{"compound": "AgCa2Br5 (silver calcium bromide)", "space_group": "C2/c", "method": "optB88-vdW", "remark": "doubtful: it includes the strain energy of another functional's geometry", "formation energy [eV/atom]": -1.92}
{"compound": "LiBaAs (lithium barium arsenide)", "space_group": "P4/nmm", "method": "SevenNet-l3i5 (machine-learned potential)", "formation energy [eV/atom]": -1.00}
{"compound": "IrAu3 intermetallic", "space_group": "I4/mmm", "method": "DFT (PBEsol)", "formation energy [eV/atom]": 0.37}
{"compound": "In5AlAs6 (indium aluminum arsenide)", "space_group": "Pmm2", "method": "r2SCAN meta-GGA", "formation energy [eV/atom]": -0.42}